F on O's site next to Ti on Hf's site in HfSiO4 (space group I41/amd) (charge 0, Cs symmetry) was studied in r2SCAN meta-GGA, where its bond length F-Si (at the defect) equals 1.645 Å and its net spin moment equals 1 μB.